{"compound": "Ti2CoRhAs2", "space_group": "Pm", "method": "DFT (r2SCAN)", "number of electrons in occupied 3d states per Ti atom": 2.9, "normalized first moment of the occupied Ti 3d projected density of states about the VBM [eV]": -1.98, "number of electrons in occupied 3d states per Co atom": 8.0, "normalized first moment of the occupied Co 3d projected density of states about the VBM [eV]": -1.81, "number of electrons in occupied 4d states per Rh atom": 8.3, "normalized first moment of the occupied Rh 4d projected density of states about the VBM [eV]": -3.16}